otherwise Cl-covered Si(001)-2×1 with rebonded SB steps, reaction Br* + H* → HBr(g) (recombinative desorption) at two neighbouring rebonded atoms at a step's foot (Si-Br and Si-H), 4.73 nm² cell by HSE06-D3(BJ)//r2SCAN+rVV10 with a CCSD(T) cluster correction (remark: not checked against measurements) → reaction energy (to the adsorbed products, before desorption) 2.93 eV
vapor-phase ligand metathesis of TaF₅ with Zn(C₂H₅)₂ giving Ta(C₂H₅)F₄ and Zn(C₂H₅)F by collision-limit rate theory on ωB97M-V//ωB97X-D3(BJ) (remark: not checked against measurements; no saddle was found, and the real rate may be far lower) → log10 of an upper bound on the reaction probability per collision (100 °C, high-pressure limit) -5.6, log10 of an upper bound on the reaction probability per collision (200 °C, high-pressure limit) -4.3, log10 of an upper bound on the reaction probability per collision (300 °C, high-pressure limit) -3.4, log10 of an upper bound on the reaction probability per collision (400 °C, high-pressure limit) -2.8
Σ13 CSL boundary in fcc Cu (symmetric tilt, (431) plane, [1̄11] axis) by LAK + Landauer transport (remark: the same calculation in r2SCAN missed its lab check) → specific resistance 0.147 fΩ m², mean electron reflection probability 14.5 %, Landauer conductance per area 0.9875 ×10¹⁵ S/m²
amorphous In-Ga-Zn-O (In:Ga:Zn = 1:1:2), O atom (bonded to 2 In and 1 Zn at 1.90 to 2.21 Å), quenched sample no. 1, free of defects by LAK on r2SCAN geometries (remark: such values missed their lab check; a learned potential made the glass) → quadrupole coupling C_Q of ¹⁷O 3.88 MHz
gas-phase reaction GaCl → Ga + Cl by CCSD(T)//PBE0-D3(BJ) (remark: not checked against measurements) → bond dissociation enthalpy at 298 K 453.9 kJ/mol
reaction Ga₂(NiPr₂)₂H₄(cr) = Ga₂(NiPr₂)₂H₄(g), molecular solid, space group: C2/c, formula units per primitive cell: 2, packing: hypothetical, from the Al analog by rev-vdW-DF2 (remark: this method missed its lab check on differences between like compounds) → change in zero-point energy on sublimation -1.9 kJ/mol
fluorinated In₂O₃(111) surface of the bixbyite phase at a F coverage of 3.4 nm⁻², reaction InCl* + 2 F* → In vacancy + InF2Cl(g) at a top In atom (originally bonded to 3 O and 3 F), in-plane supercell area: 1.78 nm2 by rev-vdW-DF2//r2SCAN+rVV10 (remark: not checked against measurements) → desorption energy of the etch product 5.28 eV
InGaZnO₄ (amorphous), In atom (bonded to 5 O; to 6 O without the defect; 2.47 Å from the defect) at an O vacancy (charge 0; the missing O was bonded to 3 In and 1 Zn; nearest metals Zn at 1.6 Å, In at 2.0 Å, In at 2.3 Å, In at 2.5 Å and Zn at 3.0 Å) by r2SCAN (remark: not checked against measurements; a learned potential made the glass; with the core hole its sign may differ) → initial-state In 1s binding-energy shift (relative to its element's mean in the defect-free film) 0.21 eV, initial-state In 1s binding-energy shift (relative to the same atom without the defect) 0.18 eV
PdSi (No. 62), 0.2 at.% Si-rich by RPBE + dilute-defect thermodynamics (remark: the same calculation in r2SCAN missed its lab check on diffusion in compounds; a lower path may exist) → effective activation energy at 300 °C of diffusion by the Si antisite-vacancy pair, formation plus migration (along b) 1.10 eV, effective activation energy at 300 °C of diffusion by the divacancy, formation plus migration (along b) 2.11 eV
Ta cluster with 3 atoms on Mo(110), most favorable lying-down configuration by r2SCAN+rVV10 → shortest Ta-Ta distance within the cluster 2.73 Å, shortest distance to a surface Mo atom 2.50 Å, net Bader charge on the cluster 0.54 e, net Hirshfeld spin moment on the cluster 0.0 μB, adhesion energy against the free cluster frozen in this shape (positive if bound) 15.16 eV
hydroxylated HfO₂ (monoclinic) (1̄11), 2.3 terminal + 2.3 bridging OH/nm^2, reaction O-H* + O-Hf(NMe2)3* → (O)2Hf(NMe2)2* + HNMe2 (later ligand exchange; following O-H* + Hf(NMe2)4 → O-Hf(NMe2)3* + HNMe2; the grafted Hf is bonded to two O of the surface), 1.31 nm² simulation cell by HSE06-D3(BJ)//r2SCAN+rVV10 (remark: r2SCAN+rVV10 missed its lab check on barriers) → activation barrier 1.44 eV, reverse barrier (from the adsorbed products) 0.70 eV, overall barrier (largest rise from any state to a later one, desorption included) 1.84 eV
NH₃(ads) → NH₂(ads) + H(ads) on Rh(111) at a Cl precoverage of 4.0 nm⁻², periodic surface cell of 1.01 square nanometres by optB88-vdW//rev-vdW-DF2 (remark: the same calculation in rev-vdW-DF2 missed its lab check on clean surfaces' barriers) → activation barrier from the adsorbed reactant 1.54 eV, reverse activation barrier from the separately adsorbed products 1.01 eV, energy of the transition state relative to the gas-phase reactant 0.36 eV, energy of the transition state less that on the clean surface, both relative to the gas 0.07 eV